DFT results

At the PBEsol level, HfTi2CN2 [P3m1] (on the lattice of HfZr2CN2) shows a density of electronic states g(E) within roughly 0.2 eV on either side of the Fermi level of 0.427 states/eV per atom.